DFT results

- PH3 adsorbed on the amorphous SiO2 surface carrying 4.1 OH per square nanometre, associative (non-dissociative) adsorption at 0.69 nm⁻²: RPA@PBEsol//r²SCAN+rVV10 (remark: not checked against measurements; one small patch, and a learned potential made the glass; the surface is metastable, as it has a lower form) adsorption energy (negative if bound) -0.36 eV